DFT results

Crystal	Symmetry	Case	Method	Calculated band gap [eV]
BiSbV2O8	No. 3	biaxially strained by +3% in the (100) plane	HSE06	3.6
TiGe	No. 71	-	LDA	0.0
Rb3LuBrCl5	No. 1	-	GGA-PBEsol	4.8
LaNiAs	No. 109	keeping the LaPtAs lattice	r²SCAN	0.0
Nb2Mo	No. 139	-	r²SCAN+SOC	0.0
Ca2SnF8	No. 12	shear strain of +2.25% between the [010] and [001] directions	r²SCAN	5.7
Sr3Lu2Ag2O5Se2	No. 139	-	r²SCAN	1.6
BaPt3Ga4	P4/mmm	-	r²SCAN	0.0